Simulation summary

An O atom (bonded to 4 Zn; 3.90 Å from the defect) at interstitial H (charge +1; as a hydroxyl; nearest metals Ga at 2.4 Å, Zn at 2.5 Å, Zn at 2.5 Å, Zn at 2.6 Å and Zn at 2.8 Å) in amorphous Ga-Zn oxide (Ga:Zn = 1:2) was studied in HSE06 on r2SCAN geometries (remark: such values missed their lab check; a learned potential made the glass; includes a lasting rearrangement of the glass), where its ¹⁷O quadrupole coupling constant (C_Q) equals 4.05 MHz.